| formula | symmetry | theory | volume per atom [Å3/atom] |
|---|---|---|---|
| BiSr4Rb3KAs3 | I4mm, No. 107 | HSE06 hybrid DFT | 41.7 |